Calculated properties

Si, pair made of C in an interstitial position and substitutional Sn, charge +1, spin 1/2, about Cs symmetry, nucleus: Si with 1 C at 1.82 Å and 3 Si at 2.34 to 2.40 Å, 1.82 Å from the atom with the most spin by DD-PBE0 on HSE06 geometries (remark: sensitive to the k-mesh; rough, as it's sensitive to the k-mesh; the isotropic part lacks core polarization) -> ²⁹Si isotropic hyperfine coupling constant 21.8 MHz, anisotropic ²⁹Si hyperfine constant b (A∥ = a + 2b) -1.78 MHz
4H-SiC, pair made of a C monovacancy and a C monovacancy, 4H polytype, charge +1, spin 1/2, on the hexagonal site of C and the quasi-cubic site of C, about Cs symmetry, nucleus: Si with 4 C at 1.88 to 1.92 Å, 3.09 Å from the atom with the most spin, mean of 2 alike by DD-PBE0 on HSE06 geometries (remark: the isotropic part lacks core polarization) -> ²⁹Si isotropic hyperfine coupling constant -7.93 MHz, anisotropic ²⁹Si hyperfine constant b (A∥ = a + 2b) -0.99 MHz
β-Si$_3$N$_4$, Ti substituting for Si, charge -1, spin 1/2, about Cs symmetry, nucleus: Si with 4 N at 1.67 to 1.74 Å, 3.13 Å from the atom with the most spin by PBEsol on HSE06 geometries (remark: the isotropic part lacks core polarization) -> ²⁹Si isotropic hyperfine coupling constant -18.6 MHz, anisotropic ²⁹Si hyperfine constant b (A∥ = a + 2b) -1.33 MHz